Computed values

O vacancy with added S near the interface of nitrided SiO2 on the polar faces of 4H-SiC, interface 1, 4H-SiC(0001) (Si face) against nitrided a-SiO2, site 0.9 Å into the SiO2 | HSE06 (remark: one site in one model) | net spin moment (charge state 0) 0.00 μB | length of the S atom's shortest bond, to Si (charge state 0) 2.097 Å | intrinsic atomic orbital (IAO) charge of the S atom (charge state 0) -0.42 e
extra H atom at an interstitial site near the amorphous HfO2/amorphous SiO2 interface, site in a-HfO2 at 1.8 Å from interface no. 1, bound to 1 O in the +1 state and to 2 Hf in the -1 state | HSE06 (remark: one site in one model; its depth differs with its charge) | net spin moment (charge state +1) 0.00 μB | length of the H atom's shortest bond, to O (charge state +1) 0.964 Å | intrinsic atomic orbital (IAO) charge of the H atom (charge state +1) 0.43 e